Calculated properties

## As vacancy near the interface of Al2O3 on cation-terminated In0.5Ga0.5As(001), In0.5Ga0.5As side, 2.0 Å from interface 1, i.e. the upper (001) face of In0.5Ga0.5As with cation termination meeting Al2O3
TASK results
remark: one site in one model; includes a wider rearrangement of the stack; the same calculation in HSE06 missed its lab check
trap energy ET − EV for the +1/-1 transition, with respect to the In0.5Ga0.5As valence band: 0.53 eV